{"compound": "cubic SiC2N4(110) on top of monoclinic ZrSe3(001)", "method": "r²SCAN+rVV10", "shortest film–substrate distance [Å]": 3.35}
{"compound": "L12 ScRh3(100) on top of monoclinic B4C(010)", "method": "r²SCAN+rVV10", "shortest film–substrate distance [Å]": 1.97, "interfacial dipole shift [eV]": 0.04}
{"compound": "tetragonal NbAs(001) on top of trigonal SrMg2Bi2(0001)", "method": "r²SCAN+rVV10", "shortest film–substrate distance [Å]": 2.71}
{"compound": "orthorhombic W2C(010) on top of rhombohedral AlF3(01-12)", "method": "r²SCAN+rVV10", "shortest film–substrate distance [Å]": 2.15, "interfacial dipole shift [eV]": -1.51}
{"compound": "F-43m BP(100) on Pnma AlO2H(100)", "method": "r²SCAN+rVV10", "shortest film–substrate distance [Å]": 1.42, "interfacial dipole shift [eV]": 2.35}
{"compound": "tetragonal TaAs(001) on top of ferroelectric orthorhombic HfO2(100)", "method": "r²SCAN+rVV10", "shortest film–substrate distance [Å]": 2.20, "interfacial dipole shift [eV]": -0.05}
{"compound": "tetragonal NbAs(001) on top of trigonal SrMg2N2(10-11)", "method": "r²SCAN+rVV10", "shortest film–substrate distance [Å]": 2.80, "interfacial dipole shift [eV]": 1.54}
{"compound": "cubic GeTe(100) on top of rhombohedral InF3(11-20)", "method": "r²SCAN+rVV10", "shortest film–substrate distance [Å]": 2.03}
{"compound": "I41md NbAs(001) on Pnma BaI2(100)", "method": "r²SCAN+rVV10", "shortest film–substrate distance [Å]": 3.64, "interfacial dipole shift [eV]": 0.14}
{"compound": "monoclinic V2O5(001) on top of tetragonal BaAu2O4(100)", "method": "r²SCAN+rVV10", "shortest film–substrate distance [Å]": 2.10}
{"compound": "tetragonal TaP(001) on top of orthorhombic ScAlN2(010) [wurtzite (10-10)]", "method": "r²SCAN+rVV10", "shortest film–substrate distance [Å]": 2.66, "interfacial dipole shift [eV]": 1.61}